DFT results

We ran r2SCAN on P substituted at Al sites of the NiAl(110)/wurtzite AlN(000-1) coincidence interface, N-terminated on the AlN side (substituting on the most compressed Al site, one solute atom per 0.93 nm², matched at 8:11 surface cells, rotated by 12.4°, AlN strained by 3.7% and -2.7%) (remark: not checked against measurements; an idealized interface, with no sites tried inside the AlN) and found that its segregation energy from a substitutional site in bulk NiAl (negative if bound) is -1.16 eV.